First-principles data

Measurements on AlSb (F-43m) find a static permittivity of 11 (zincblende). When cubic aluminum antimonide is calculated with DFT-PBE, the static dielectric constant is 13.
We ran DFT (LDA) on alpha-iron tetraphosphide and found that its heat of formation is -0.5 eV atom⁻¹.